Computed values

At the r2SCAN+rVV10 level, the (111) surface of Zn3In2Te6 [C2] shows a surface energy of 0.50 J/m2.

According to r2SCAN, the (110) surface of Li2MgCl4 [Imma] has a surface energy of 0.26 J/m2.

According to r2SCAN, the (110) surface of MgHg2CdTe4 [I-4] has a surface energy of 0.23 J/m2.

At the r2SCAN+rVV10 level, the (0001) surface of C14 MoBe2 shows a surface energy of 3.22 J/m2.